PBEsol on rescaled r2SCAN geometries predicts that a self-supporting film (orientation (111), thickness 3.01 nm) of rhodium aluminide (RhAl) in Pm-3m (35 atomic layers thick, Al-terminated top and bottom, current in the [1-21] direction at 300 K) (remark: not checked against measurements) has a ballistic conductance per width G/W at -0.2 eV relative to the Fermi level of 15.2 G₀/nm, a ballistic conductance per width G/W at -0.1 eV relative to the Fermi level of 15.9 G₀/nm, a ballistic conductance per width G/W at +0.1 eV relative to the Fermi level of 15.2 G₀/nm and a ballistic conductance per width G/W at +0.2 eV relative to the Fermi level of 16.5 G₀/nm. PBEsol on rescaled r2SCAN geometries gives a self-supporting film (orientation (110), thickness 1.48 nm) of IrAl in Pm-3m (conduction along [001] at 300 K, 7 atomic planes thick) (remark: not checked against measurements) a ballistic conductance per width G/W at -0.2 eV relative to the Fermi level of 12.5 G₀/nm, a ballistic conductance per width G/W at -0.1 eV relative to the Fermi level of 11.9 G₀/nm, a ballistic conductance per width G/W at +0.1 eV relative to the Fermi level of 10.7 G₀/nm and a ballistic conductance per width G/W at +0.2 eV relative to the Fermi level of 9.49 G₀/nm. r²SCAN gives a self-supporting film (orientation (101), thickness 0.79 nm) of titanium trialuminide (Al3Ti) in I4/mmm (D022 structure, 9 atomic layers, both faces Al-terminated and cut 0.87 Å above the next Al layer, 300 K, current along [010]) (remark: not checked against measurements) a ballistic conductance per width G/W at -0.2 eV relative to the Fermi level of 5.90 G₀/nm, a ballistic conductance per width G/W at -0.1 eV relative to the Fermi level of 4.95 G₀/nm, a ballistic conductance per width G/W at +0.1 eV relative to the Fermi level of 3.84 G₀/nm and a ballistic conductance per width G/W at +0.2 eV relative to the Fermi level of 3.03 G₀/nm. r²SCAN predicts that a self-supporting film (orientation (111), thickness 0.71 nm) of scandium trialuminide (Al3Sc) in Pm-3m (3-atomic-layer slab, ordered H adsorption on the top side at a coverage of 3.5 × 10¹⁴ atoms/cm², conduction along [10-1] at 300 K) (remark: not checked against measurements) has a width-normalized ballistic conductance of 3.23 G₀/nm, a ballistic conductance normalised to cross-sectional area of 0.354 ×10¹⁵ S/m², a ballistic conductance per unit area normalised by its bulk value of 0.620 and a conductivity relative to bulk at the same constant relaxation time of 0.329.